{"formula": "TiKPCl", "sg": "R3m, No. 160", "xc": "PBEsol", "atomic volume [A^3/atom]": 21.8}
{"formula": "cubic AlN", "sg": "F-43m, No. 216", "xc": "GW (G0W0 from PBE)", "calculated band gap [eV]": 4.72, "experiment": "band gap 5.34 eV (zinc blende, indirect)"}
{"formula": "WSSe", "sg": "P-3m1, No. 164", "xc": "GFN1-xTB (tight binding)", "isotropic shear modulus μ (Hill approximation) [GPa]": 38.44, "Hill-averaged Young's modulus [GPa]": 94.75, "stiffness matrix element C11 [GPa]": 194.0, "stiffness matrix element C12 [GPa]": 29.75, "stiffness matrix element C13 [GPa]": 13.56}
{"formula": "MnSe2O6", "sg": "P21/c, No. 14", "case": "uniaxially strained by +1.5% along [001]", "xc": "LAK", "total magnetic moment per atom [μ_B/atom]": 0.33}
{"formula": "GaScN2", "sg": "P3m1, No. 156", "xc": "PET-OMAD-S (machine-learned potential)", "lowest zone-center optical phonon frequency (negative if imaginary) [cm^-1]": 142.5}
{"formula": "rocksalt PbSe", "xc": "LDA", "energy relative to the Cmcm phase [meV atom⁻¹]": -41.18}
{"formula": "Ta2O5", "sg": "Cmmm, No. 65", "xc": "SevenNet-0 (machine-learned potential)", "energy relative to the C2/c phase [meV atom⁻¹]": -13.50}
{"formula": "rhombohedral Sb", "sg": "R-3m", "case": "-1% uniaxial strain along [11-20]", "xc": "PET-OMAD-S (machine-learned potential)", "lowest zone-center optical phonon frequency (negative if imaginary) [cm^-1]": 92.42}
{"formula": "Pb2ZrCaSi2", "sg": "Imm2, No. 44", "xc": "PBE", "density [g/cm³]": 6.481, "average distance from each atom to its closest neighbor [angstrom]": 2.850, "length of lattice vector a [angstrom]": 3.534, "b-axis lattice constant [angstrom]": 3.781, "unit-cell edge length c [angstrom]": 23.09, "mean first-shell distance at the Pb site [angstrom]": 2.920}
{"formula": "Ge2SeTe", "case": "atomically thin sheet", "xc": "r²SCAN", "hole eff. mass (directional harmonic avg.) [m0]": 0.143}
{"formula": "Ga2InSb3", "sg": "Imm2, No. 44", "xc": "PET-OMat-S (machine-learned potential)", "atomic volume [A^3/atom]": 32.1}
{"formula": "KBiTi2O6", "sg": "Fm-3m", "case": "at 4 GPa", "xc": "r²SCAN", "atomic volume [A^3/atom]": 11.6}
{"formula": "AlCuNBr", "sg": "I212121, No. 24", "xc": "PBE", "electron effective mass m* [m0]": 0.29}
{"formula": "InBN2", "sg": "R3m", "xc": "PET-OMat-S (machine-learned potential)", "lowest zone-center optical phonon frequency (negative if imaginary) [cm^-1]": 160.5}
{"formula": "TiRb3F7", "sg": "P4/mbm, No. 127", "case": "uniaxially strained by -1.5% along [100]", "xc": "HSE06", "calculated band gap [eV]": 4.96}
{"formula": "Mo2W2Se5Te3", "sg": "P3m1, No. 156", "case": "uniaxially strained by -2% along [11-20]", "xc": "rev-vdW-DF2", "strain energy Es [meV atom⁻¹]": 4.644, "uniaxial stress (tension positive) [GPa]": -3.357}